According to r2SCAN, barium zirconium borate (BaZr(BO₃)₂) in R3̄c has an averaged Ba self-IFC of 79 N/m, an averaged Zr self-IFC of 386 N/m, an averaged B self-IFC of 621 N/m and an averaged O self-IFC of 320 N/m.
According to r2SCAN, CsLuW₂O₈ in P2/c has an averaged Cs self-IFC of 33 N/m, an averaged Lu self-IFC of 222 N/m, an averaged W self-IFC of 862 N/m and an averaged O self-IFC of 265 N/m.
According to r²SCAN+U, Co₂(TeO₃)F₂ in Pnma has an averaged Co self-IFC of 173 N/m, an averaged Te self-IFC of 490 N/m, an averaged O self-IFC of 223 N/m and an averaged F self-IFC of 88 N/m.
According to r2SCAN, Sr₅Nb₄O₁₅ in P3̄c1 has an averaged Sr self-IFC of 106 N/m, an averaged Nb self-IFC of 523 N/m and an averaged O self-IFC of 195 N/m.